DFT results

When anatase TiO2 with 4 Zn for Ti and 8 Sb for Ti in 12 formula units (lowest arrangement found, stress-free, space group Cm, the ideal anatase cell's axes a ≤ b) is calculated with DFT-LDA (remark: the same calculation in PBEsol on the r2SCAN+rVV10 structure missed its lab check; the gap is narrow, which makes responses unsure), the ε∞,aa is 4.51, the optical dielectric constant along the b axis is 4.59 and the optical-frequency dielectric constant for E ∥ c is 4.41.
When an S atom (in CH3O3S, which has no bond to the surface; bonded to 3 O and C; accepting an H bond from N) of reacted MeSO3H (split into CH3O3S (with no bond to the surface) and H (on N)) on amorphous Si2N2O terminated with 1.7 NH2, 3.4 OH and 3.4 NH per nm² (surface coverage 0.85 nm⁻²) is calculated with HSE06 ΔSCF on r2SCAN+rVV10 geometries (remark: not checked against measurements; one small patch, and a learned potential made the glass; the surface is metastable, as it has a lower form; other products may be lower), the S 2p3/2 CLS (ref.: S bonded to 3 O and C in MeSO3H gas) is -2.40 eV.
We ran HSE06 ΔSCF on r2SCAN+rVV10 geometries on an F atom (in F4Mo; bonded to Mo, and to Ga of the surface) of the adsorbed product of the step O-H* + O-MoF5* → (O)2MoF4* + HF (earlier: MoF6 binds at O-H and loses F as HF) on a-InGaZnO4 (6.9 OH/nm²) (surface coverage 0.86 nm⁻²) (remark: not checked against measurements; one small patch, and a learned potential made the glass; the surface is metastable, as it has a lower form; the product may have lower forms) and found that its F 1s BE shift (reference: F attached to Mo in MoF6 vapor) is -2.80 eV.
We ran DFT-LDA on monolayer GaInSeTe2 in the α-In2Se3 structure (bottom to top: Te-Ga-Se-In-Te) (polar form = the one with the fourfold metal at the bottom, this one polar too but AbBaC-stacked, on a lattice relaxed for itself) (remark: not checked against measurements; the gap closes away from the polar form, so it's sensitive to the k-mesh) and found that its total energy minus that of the polar structure is 24.36 meV per 5-atom cell.
When the aqueous cleavage of the Si-O bond of Si(OH)3-OH by OH⁻ with N(CH3)4⁺ (reactants plus 3 explicit H2O, preformed etchant complex conc. 1 M, associative mechanism) is calculated with r2SCAN-D4/SMD//B3LYP-D4 (remark: this method missed its lab check; the change with temperature is unreliable), the log10(k_Eyring/s⁻¹) per bond at 80 °C with 1 mol/L pre-associated etchant is 5.2.
When an S atom (bonded to H and C) of gaseous tert-butanethiol (tBuSH) (free molecule) is calculated with all-electron r2SCAN ΔSCF on r2SCAN+rVV10 geometries, the S 2p3/2 XPS peak shift in binding energy, referenced to S with 2 bonded H neighbours in H2S vapour is -1.44 eV.
We ran BEEF-vdW on rev-vdW-DF2 geometries on an ordered monolayer of the carboxylic acid C7H5F9O2 (R-COOH → RCOO* + ½ H2, R = 1H,1H,2H,2H-perfluorohexyl) on bare W(110) substrate (2.83 molecules/nm², 1 per cell) (remark: this kind of calculation missed its lab check; such changes were mostly too negative; a carboxylate has bent over, and binds through its carbon too) and found that its work function shift relative to the uncoated surface is 0.11 eV.
When a pair of substitutional Ni and P atoms on the Cu sublattice of cubic copper (Fm-3m, #225) (108-atom host supercell) is calculated with DFT (r2SCAN) (remark: not checked against measurements; may not be converged with the k-mesh; only an order of magnitude, with no vibrational entropy), the log₁₀ Keq for the pairing reaction X + Y ⇌ XY at 100 °C (dilute limit, concentrations normalized per host atom) is 3.1 and the log₁₀ Keq for the pairing reaction X + Y ⇌ XY at 400 °C (dilute limit, concentrations normalized per host atom) is 2.3.
We ran HSE06 + a hydrogenic model with r2SCAN's band mass on the point defect Br_O in orthorhombic ordered Mg0.5Zn0.5O (Pmc2_1, #26) (ordered alloy, lattice site 2a, coordination shell Mg ×2, Zn ×2 at avg. 1.98 Å) (remark: the host's gap may be too narrow; this method missed its lab check) and found that its (+/0) CTL above the VBM is 3.78 eV and its donor ionization energy (+/0) is 0.08 eV.
We ran PBE0-D3(BJ)/SMD//B3LYP-D4 on the H2O2/HCl(aq) oxidation of the Si-H bond of Si(OH)-H at the edge of an H-passivated 10-Si-atom cage cut from bulk silicon, mimicking (100) silicon (stepwise oxidation by 1 molar preassociated etchant with 3 added explicit waters) (remark: this method missed its lab check) and found that its free energy of the pre-reaction complex with respect to the isolated reactants at 25 °C is 16.5 kJ/mol, its free energy of TS1 (Si–O formation with H transfer) relative to the isolated reactants at 25 °C is 50.5 kJ/mol, its ΔG of the first intermediate (adduct) vs. separated reactants at 25 °C is 44.3 kJ/mol, its ΔG of the second intermediate vs. separated reactants (adduct, 25 °C) is 51.6 kJ/mol, its Gibbs energy of the third transition state relative to the separated reactants (H-O forms, Si-H breaks, O-O breaks and 2 H transfers, 25 °C) is 100.3 kJ/mol and its G(product complex) − G(separated reactants) at 25 °C is -429.3 kJ/mol.
When the reaction IrF6* → IrF5* + F* on Ir(211) precovered with 3.7 B per nm² (1.09 nm² cell) is calculated with harmonic transition-state theory on r2SCAN+rVV10//rev-vdW-DF2 (remark: the same calculation in rev-vdW-DF2 missed its lab check on clean surfaces' barriers; may be too fast, as any rise to the separated fragments isn't counted; further bonds break past the saddle), the log10(kf/s⁻¹) at 200 °C is 11.7, the log10(kf/s⁻¹) at 300 °C is 12.0, the log10(kf/s⁻¹) at 400 °C is 12.2 and the log10 of the reaction probability per gas-surface collision at 300 °C is 0.0.
When O3 adsorbed on chlorinated α-Al2O3(0001), with 5.1 terminal Cl and 5.1 bridging OH per nm² (coverage 0.73 per nm², intact) is calculated with ωB97M-V//r2SCAN+rVV10 (remark: not checked against measurements), the E_slab+ads − E_slab − E_ads,free is -0.35 eV.
When the (F_i–Sc_Ga) defect complex in gallium mononitride (total magnetization (μB): 1 for q = 0, 0 for q = -1) is calculated with DD-r2SCAN (remark: one charge is never the lowest (negative U); such values missed their lab check), the effective phonon frequency ħΩ for charge state 0 in the 0/-1 configuration coordinate diagram is 21 meV, the Franck–Condon shift dFC in charge state -1, from the geometry of charge state 0 is 2.04 eV, the dimensionless Huang–Rhys coupling constant S for the defect relaxing in charge state -1 from its charge 0 geometry is 48, the effective phonon frequency ħΩ for charge state -1 in the 0/-1 configuration coordinate diagram is 41 meV and the PL band width W(0 K) for electron capture by the 0 state is 0.44 eV.
We ran DFT (r2SCAN) on an extra Ni atom in amorphous GeO2 (charge -1, mean over cells' lowest sites) (remark: a learned potential made the glass; charge or spin leaves the guest in some cells) and found that its QB(Ni) is 0.95 e and its total magnetic moment is 1 Bohr magnetons.
When the reaction HfCp2* + H* → Hf(Cp)* + CpH* on Si-terminated HfSi(210) (axes b < c < a) is calculated with harmonic transition-state theory on r2SCAN+rVV10//rev-vdW-DF2 (remark: the same calculation in rev-vdW-DF2 missed its lab check on barriers; the saddle is only one stage's, and another may be higher; a lower path, on which other bonds change too, may exist; DFT didn't follow the whole path), the base-10 logarithm of the per-site forward rate constant in s⁻¹ at 200 °C and unit coverages is -2.6, the base-10 logarithm of the per-site forward rate constant in s⁻¹ at 300 °C and unit coverages is 0.3, the base-10 logarithm of the per-site forward rate constant in s⁻¹ at 400 °C and unit coverages is 2.3 and the log10(k_rev/s⁻¹) at 300 °C, per site at unit coverages is 5.5.
We ran r2SCAN+rVV10 on the band of the symmetric Hf-O stretch of O bonded to Hf and three La (mixed with the La-O stretch of O bonded to Hf and three La; one mode per cell) at the reacting site after the step O-H* + O-HfCl3* → (O)2HfCl2* + HCl (earlier: HfCl4 binds at O-H and loses Cl as HCl) on hydroxylated hexagonal La2O3(0001), with 10.0 OH per nm² (1.2 nm² cell) (remark: such values missed their lab check in r2SCAN+rVV10; one of several forms of this termination; the product may have lower forms) and found that its harmonic normal-mode frequency is 671 cm^-1 and its harmonic wavenumber after deuteration (H → D) is 677 cm^-1.